First-principles data

Calculations on an O atom (bonded to 1 In, 1 Ga and 1 Zn; 4.00 Å from the defect) at interstitial H (charge -1; as a hydroxyl; nearest metals Zn at 2.5 Å, In at 2.7 Å, Zn at 2.7 Å, Ga at 3.0 Å and Zn at 3.2 Å) in low-density a-InGaZnO4 (ρ = 5.24 g/cm³) with HSE06 on r2SCAN geometries (remark: such values missed their lab check; a learned potential made the glass; metals trap two of the electrons, and in HSE06 such forms are almost never as stable as charge +1; includes a lasting rearrangement of the glass) yield a quadrupole coupling C_Q of ¹⁷O of 4.67 MHz.